{"compound": "Ca3P2", "space_group": "P-3m1", "method": "AFQMC on cohesion (against r2SCAN)", "auxiliary-field quantum Monte Carlo correction to the cohesive energy [eV atom⁻¹]": -0.20}
{"compound": "NaBiSe₂", "space_group": "R3̄m", "method": "AFQMC on cohesion (against r2SCAN+rVV10)", "auxiliary-field quantum Monte Carlo correction to the cohesive energy [eV atom⁻¹]": -0.09}